{"compound": "BePbZn2S4", "space_group": "I-42m", "method": "r²SCAN", "theoretical E_gap [eV]": 1.4}
{"compound": "AsCaCdSbSr", "space_group": "Cmc2_1", "system": "under uniaxial strain of -2% in the [100] direction", "method": "HSE06", "lowest optical-branch frequency at the BZ center (negative for an imaginary mode) [cm^-1]": 52.49}
{"compound": "Cs2SnCd2Te4 (cesium tin cadmium telluride)", "space_group": "C2/m", "method": "r²SCAN", "density [g cm⁻³]": 5.306, "⟨d_NN⟩ [Å]": 3.104, "lattice constant a [Å]": 17.41, "b [Å]": 4.715, "cell length c [Å]": 9.008, "conventional unit cell angle β [degrees]": 108.6}
{"compound": "ordered Cd0.25Zn0.75S", "space_group": "R3m", "system": "under 0.5 GPa", "method": "Stillinger-Weber (force field)", "lowest optical-branch frequency at the BZ center (negative for an imaginary mode) [cm^-1]": 60.75}